Calculated properties

r²SCAN gives neutral Nᵢ in W-Ir-Zn compound W₂Ir₃Zn (space group P4/mmm) (24-atom simulation cell) a N(E) within ~0.4 eV of E_F of 0.428 states/eV per atom.